First-principles data

| compound | space group | system | method | remark | surface energy [J/m2] | expt. |
|---|---|---|---|---|---|---|
| Au-Cu-Sn compound AuCuSn3 | P-1, No. 2 | (110)-oriented surface, 7.6 Å thick layer | HSE06 | doubtful: it includes the strain energy of another functional's geometry | 0.49 | - |
| Zr2IrPtSi2 (zirconium iridium platinum silicide) | Pmn2_1, No. 31 | (010)-oriented surface, 13.1 Å thick layer | PBEsol | - | 2.61 | - |
| A-type Y2O3 | P-3m1 | (10-11) surface, 22.1 Å film | PBEsol | - | 1.98 | Y2O3 (cubic, Ia-3): mean surface energy = 1.66 J/m² (surface enthalpy) |
| CuGa2Te4 (copper gallium telluride) | I-42m, No. 121 | (101)-oriented surface, 5.2 Å thick layer | HISS | doubtful: it includes the strain energy of another functional's geometry | 0.44 | - |
| CsHO | Pnma, No. 62 | (010)-oriented surface, 8.6 Å thick layer | WC | doubtful: it includes the strain energy of another functional's geometry | 0.29 | - |
| InGaNAs | Pmc2_1, No. 26 | (110)-oriented surface, 13.2 Å thick layer | LDA | doubtful: it includes the strain energy of another functional's geometry | 0.75 | - |
| Fe-Zn compound FeZn2 | I4_1/amd, No. 141 | (001)-oriented surface, 21.8 Å thick layer | HSE06 | doubtful: it includes the strain energy of another functional's geometry | 1.56 | - |
| CoNiGeSi | Pmm2, No. 25 | (110)-oriented surface, 8.9 Å thick layer | PET-OMat-S (machine-learned potential) | doubtful | 0.95 | - |
| Ca4Ag2Ga | R-3m | (10-11) surface, 8.8 Å film | PBEsol | - | 0.72 | - |
| Nb | Cccm | (001) surface, 7.2 Å film | r2SCAN | - | 2.11 | Nb (Im-3m): mean surface energy = 2.1 J/m² (high temperature, printed temperature unit doubtful) |
| Mo2VO6 (molybdenum vanadium oxide) | P4_2/mnm, No. 136 | (001)-oriented surface, 8.3 Å thick layer | SevenNet-l3i5 (machine-learned potential) | - | 1.59 | - |
| CaAgGe2 (calcium silver germanide) | P2_1/m, No. 11 | (010)-oriented surface, 8.5 Å thick layer | HSE06 | doubtful: it includes the strain energy of another functional's geometry | 0.76 | - |
| ordered Mg0.2Zn0.8Zr | P4/mmm, No. 123 | (110)-oriented surface, 9.4 Å thick layer | PET-OMat-S (machine-learned potential) | - | 1.42 | - |
| Ca-Rh-Sn compound CaRhSn2 | Cmcm, No. 63 | (001)-oriented surface, 14.9 Å thick layer | PBEsol | - | 1.05 | - |
| Ba5Bi2O2 | C2/m | (010) surface, 8.3 Å film | N12 | doubtful: it includes the strain energy of another functional's geometry | 0.37 | - |
| Sc-Cu-Sn compound Sc2Cu2Sn | P4/mbm, No. 127 | (100)-oriented surface, 10.6 Å thick layer | PBEsol | - | 1.59 | - |
| Rh-Ni-Al compound Rh2NiAl3 | P4/mmm, No. 123 | (110)-oriented surface, 6.3 Å thick layer | PET-MAD-S 1.6 (machine-learned potential) | - | 1.92 | - |
| CrBr2 (chromium bromide) | P4_2/mnm, No. 136 | (001)-oriented surface, 7.5 Å thick layer | vdW-DF-cx | doubtful: it includes the strain energy of another functional's geometry | 0.67 | - |
| Ba2AuN (barium gold nitride) | R-3m, No. 166 | (11-20)-oriented surface, 10.0 Å thick layer | MACE-MPA-0+D3(BJ) (machine-learned potential) | - | 0.62 | - |
| MgCu2Zn4 | R-3m | (0001) surface, 12.4 Å film | r2SCAN+rVV10 | - | 1.40 | - |
| CuSbS | Pnma, No. 62 | (010)-oriented surface, 7.9 Å thick layer | PBEsol+D3(BJ) | doubtful: it includes the strain energy of another functional's geometry | 0.87 | - |
| RuBiSb (ruthenium bismuth antimonide) | P2_1/c, No. 14 | (010)-oriented surface, 10.2 Å thick layer | PBEsol | - | 1.18 | - |
| Nb-W-Mo compound Nb6WMo5 | Immm, No. 71 | (001)-oriented surface, 6.8 Å thick layer | LDA | doubtful: it includes the strain energy of another functional's geometry | 3.19 | - |
| Ni-Cu-Al compound NiCu3Al6 | P3m1, No. 156 | (11-20)-oriented surface, 4.1 Å thick layer | EAM (force field) | - | 1.14 | - |
| Sc6Ga2N | Fm-3m | (111) surface, 10.0 Å film | HSE06 | doubtful: it includes the strain energy of another functional's geometry | 1.28 | - |
| Mg4Pt2Ga3 | C2/m | (100) surface, 13.6 Å film | r2SCAN+D3(BJ)-ATM | - | 1.12 | - |
| Rb2KOCl | Cmcm, No. 63 | (110)-oriented surface, 7.9 Å thick layer | optPBE-vdW | doubtful: it includes the strain energy of another functional's geometry | 0.34 | - |
| HfCuZn | P-62m | (10-10) surface, 17.5 Å film | HSE06 | doubtful: it includes the strain energy of another functional's geometry | 2.25 | - |
| TiNb3 | Fm-3m | (110) surface, 4.6 Å film | r2SCAN | - | 2.09 | - |
| L1₂-ordered Pd3Ag | - | (111)-oriented surface, 11.3 Å thick layer | EAM (force field) | - | 1.35 | - |
| bcc Fe | - | (110)-oriented surface, 9.9 Å thick layer | PBEsol | - | 2.91 | Fe (δ, Im-3m): mean surface energy = 2.08 J/m² (polycrystal) |
| Li2SrAsH | Cmcm, No. 63 | (100)-oriented surface, 4.2 Å thick layer | r2SCAN | - | 0.70 | - |